Calculated properties

[rev-vdW-DF2 with HSE06 band edges] rutile GeO₂, Br_{O}, chemical potentials referenced to the elemental phases (remark: not converged with the cell's size; not checked against measurements): energy of defect formation with the Fermi level at the gap centre = 6.71 eV, preferred defect charge q with the electron chemical potential at mid-gap = 1 e
[rev-vdW-DF2 with HSE06 band edges] alpha-GeTe [R3m], Se on Te's site, with the pure elements as reservoirs (remark: not checked against measurements): energy of defect formation with the Fermi level at the gap centre = -0.27 eV, preferred defect charge q with the electron chemical potential at mid-gap = 0.00 e
[HSE06] 2H-MoS2 [P63/mmc], Fe on Mo's site, with the pure elements as reservoirs (remark: a hybrid suits this metal reservoir poorly; not checked against measurements): energy of defect formation with the Fermi level at the gap centre = 3.71 eV, preferred defect charge q with the electron chemical potential at mid-gap = 0.00 e, defect formation energy ΔHD,q (q = 0, EF = EV) = 3.71 eV, defect formation energy ΔHD,q (q = -1, EF = EV) = 4.45 eV, defect formation energy ΔHD,q (q = -2, EF = EV) = 5.31 eV
[r2SCAN with HSE06 band edges] HfZrO₄ (hafnium zirconium oxide) [#2], Znᵢ, chemically ordered alloy, elemental reservoirs (Δμi = 0 for all species) (remark: a lower state may be missing; not checked against measurements): energy of defect formation with the Fermi level at the gap centre = 1.65 eV, preferred defect charge q with the electron chemical potential at mid-gap = 2 e
[r2SCAN with HSE06 band edges] GeSi3 [P-4m2], B on Si's site, an ordered alloy, on the 1c site with 4 Si neighbours at a mean 2.36 Å, with the pure elements as reservoirs (remark: not checked against measurements): energy of defect formation with the Fermi level at the gap centre = 0.68 eV, preferred defect charge q with the electron chemical potential at mid-gap = -1 e
[rev-vdW-DF2 with HSE06 band edges] rhombohedral YOF, Ruᵢ, chemical potentials referenced to the elemental phases (remark: a lower state may be missing; not checked against measurements): energy of defect formation with the Fermi level at the gap centre = 5.11 eV, preferred defect charge q with the electron chemical potential at mid-gap = 2 e
[r2SCAN with HSE06 band edges] zinc-blende AlP [F-43m], Co on Al's site, with the pure elements as reservoirs (remark: not checked against measurements): energy of defect formation with the Fermi level at the gap centre = 2.21 eV, preferred defect charge q with the electron chemical potential at mid-gap = -1 e
[r2SCAN with HSE06 band edges] anatase TiO2 [I41/amd], C on Ti's site, with the pure elements as reservoirs (remark: not checked against measurements): energy of defect formation with the Fermi level at the gap centre = 7.84 eV, preferred defect charge q with the electron chemical potential at mid-gap = 0.00 e
[HSE06] HfO2 [Pca21], Au on Hf's site, with the pure elements as reservoirs (remark: a hybrid suits this metal reservoir poorly; not checked against measurements): energy of defect formation with the Fermi level at the gap centre = 11.60 eV, preferred defect charge q with the electron chemical potential at mid-gap = -1 e, defect formation energy ΔHD,q (q = +1, EF = EV) = 11.85 eV, defect formation energy ΔHD,q (q = 0, EF = EV) = 13.12 eV, defect formation energy ΔHD,q (q = -1, EF = EV) = 14.63 eV, defect formation energy ΔHD,q (q = -2, EF = EV) = 17.69 eV
[r2SCAN with HSE06 band edges] B-Ta2O5 [C2/c], Ca on Ta's site, with the pure elements as reservoirs (remark: not checked against measurements): energy of defect formation with the Fermi level at the gap centre = 4.40 eV, preferred defect charge q with the electron chemical potential at mid-gap = -3 e
[rev-vdW-DF2 with HSE06 band edges] WO₃ (tungsten oxide) [#14], Liᵢ, chemical potentials referenced to the elemental phases (remark: a lower state may be missing; not checked against measurements): energy of defect formation with the Fermi level at the gap centre = -3.84 eV, preferred defect charge q with the electron chemical potential at mid-gap = 1 e
[rev-vdW-DF2 with HSE06 band edges] GeAsSe [#52], Br_{Se}, chemical potentials referenced to the elemental phases (remark: not checked against measurements): energy of defect formation with the Fermi level at the gap centre = 0.36 eV, preferred defect charge q with the electron chemical potential at mid-gap = 1 e
[rev-vdW-DF2 with HSE06 band edges] YAG (Al₅Y₃O₁₂), Ti_{Y}, chemical potentials referenced to the elemental phases (remark: not checked against measurements): energy of defect formation with the Fermi level at the gap centre = 2.74 eV, preferred defect charge q with the electron chemical potential at mid-gap = 1 e
[rev-vdW-DF2 with HSE06 band edges] wurtzite ZnO [#186], Re_{Zn}, chemical potentials referenced to the elemental phases (remark: an unsure finite-size correction; not checked against measurements): energy of defect formation with the Fermi level at the gap centre = 1.64 eV, preferred defect charge q with the electron chemical potential at mid-gap = 3 e
[HSE06] α-Ga₂O₃ [#167], F_{O}, chemical potentials referenced to the elemental phases (remark: not checked against measurements): energy of defect formation with the Fermi level at the gap centre = -1.35 eV, preferred defect charge q with the electron chemical potential at mid-gap = 1 e, defect formation energy ΔHD,q (q = +1, EF = EV) = -3.67 eV
[r2SCAN with HSE06 band edges] zinc-blende AlAs [#216], Znᵢ, chemical potentials referenced to the elemental phases (remark: a lower state may be missing; not checked against measurements): energy of defect formation with the Fermi level at the gap centre = 2.14 eV, preferred defect charge q with the electron chemical potential at mid-gap = 2 e
[r2SCAN with HSE06 band edges] hexagonal GaN, Mgᵢ, chemical potentials referenced to the elemental phases (remark: a lower state may be missing; not checked against measurements): energy of defect formation with the Fermi level at the gap centre = 2.26 eV, preferred defect charge q with the electron chemical potential at mid-gap = 2 e
[r2SCAN+rVV10 with HSE06 band edges] 2H-WS₂ [#194], Sn_{S}, chemical potentials referenced to the elemental phases (remark: not converged with the cell's size; not checked against measurements): energy of defect formation with the Fermi level at the gap centre = 3.63 eV, preferred defect charge q with the electron chemical potential at mid-gap = -1 e
[r2SCAN with HSE06 band edges] 3C-SiC [F-43m], Rh on Si's site, with the pure elements as reservoirs (remark: not checked against measurements): energy of defect formation with the Fermi level at the gap centre = 3.69 eV, preferred defect charge q with the electron chemical potential at mid-gap = 1 e
[rev-vdW-DF2 with HSE06 band edges] γ-InSe, Oᵢ, chemical potentials referenced to the elemental phases (remark: a lower state may be missing; not checked against measurements): energy of defect formation with the Fermi level at the gap centre = -1.68 eV, preferred defect charge q with the electron chemical potential at mid-gap = 0.00 e
[HSE06] bixbyite In2O3 [Ia-3], interstitial H, with the pure elements as reservoirs (remark: a lower state may be missing; not checked against measurements): energy of defect formation with the Fermi level at the gap centre = -1.36 eV, preferred defect charge q with the electron chemical potential at mid-gap = 1 e, defect formation energy ΔHD,q (q = +1, EF = EV) = -2.66 eV
[HSE06] diamond cubic Si, Pt_{Si}, chemical potentials referenced to the elemental phases (remark: not converged with the cell's size; a hybrid suits this metal reservoir poorly; not checked against measurements): energy of defect formation with the Fermi level at the gap centre = 0.47 eV, preferred defect charge q with the electron chemical potential at mid-gap = 0.00 e, defect formation energy ΔHD,q (q = 0, EF = EV) = 0.47 eV
[r2SCAN+rVV10 with HSE06 band edges] monoclinic As₂Te₃, P_{As}, 4i Wyckoff site, 3 Te neighbours, mean distance 2.67 Å, chemical potentials set to the elemental phases (remark: not checked against measurements): energy of defect formation with the Fermi level at the gap centre = 0.39 eV, preferred defect charge q with the electron chemical potential at mid-gap = 0.00 e
[r2SCAN with HSE06 band edges] wurtzite AlN [#186], Be_{Al}, chemical potentials referenced to the elemental phases (remark: not checked against measurements): energy of defect formation with the Fermi level at the gap centre = 1.79 eV, preferred defect charge q with the electron chemical potential at mid-gap = -1 e
[HSE06] In3AlAs4 [P-43m], Ti on Al's site, an ordered alloy, with the pure elements as reservoirs (remark: a hybrid suits this metal reservoir poorly; not checked against measurements): energy of defect formation with the Fermi level at the gap centre = 0.37 eV, preferred defect charge q with the electron chemical potential at mid-gap = 0.00 e, defect formation energy ΔHD,q (q = +1, EF = EV) = -0.10 eV, defect formation energy ΔHD,q (q = 0, EF = EV) = 0.37 eV
[HSE06] rutile SnO₂, Arᵢ, chemical potentials referenced to the elemental phases (remark: a lower state may be missing; not checked against measurements): energy of defect formation with the Fermi level at the gap centre = 7.86 eV, preferred defect charge q with the electron chemical potential at mid-gap = 0.00 e, defect formation energy ΔHD,q (q = +2, EF = EV) = 5.08 eV, defect formation energy ΔHD,q (q = 0, EF = EV) = 7.86 eV
[rev-vdW-DF2 with HSE06 band edges] alpha-SnO [P4/nmm], interstitial Ag, with the pure elements as reservoirs (remark: an unsure finite-size correction; a lower state may be missing; not checked against measurements): energy of defect formation with the Fermi level at the gap centre = 2.56 eV, preferred defect charge q with the electron chemical potential at mid-gap = 1 e
[r2SCAN with HSE06 band edges] wurtzite InN [P63mc], Ge on In's site, with the pure elements as reservoirs (remark: an unsure finite-size correction; not checked against measurements): energy of defect formation with the Fermi level at the gap centre = -1.47 eV, preferred defect charge q with the electron chemical potential at mid-gap = 1 e
[rev-vdW-DF2 with HSE06 band edges] zinc-blende ZnSe [F-43m], interstitial Mg, with the pure elements as reservoirs (remark: a lower state may be missing; not checked against measurements): energy of defect formation with the Fermi level at the gap centre = 0.39 eV, preferred defect charge q with the electron chemical potential at mid-gap = 2 e
[r2SCAN with HSE06 band edges] ferroelectric TaLiO₃ [#161], Ti_{Ta}, chemical potentials referenced to the elemental phases (remark: not checked against measurements): energy of defect formation with the Fermi level at the gap centre = 0.86 eV, preferred defect charge q with the electron chemical potential at mid-gap = -1 e
[HSE06] B-Nb₂O₅, Sc_{Nb}, chemical potentials referenced to the elemental phases (remark: a hybrid suits this metal reservoir poorly; not checked against measurements): energy of defect formation with the Fermi level at the gap centre = 0.73 eV, preferred defect charge q with the electron chemical potential at mid-gap = -2 e, defect formation energy ΔHD,q (q = 0, EF = EV) = 2.54 eV, defect formation energy ΔHD,q (q = -1, EF = EV) = 3.72 eV, defect formation energy ΔHD,q (q = -2, EF = EV) = 4.90 eV
[r2SCAN with HSE06 band edges] ScAl7N8 [Cm], Zn on Al's site, an ordered alloy, on the 2a site with 4 N neighbours at a mean 1.91 Å, with the pure elements as reservoirs (remark: not checked against measurements): energy of defect formation with the Fermi level at the gap centre = 3.16 eV, preferred defect charge q with the electron chemical potential at mid-gap = -1 e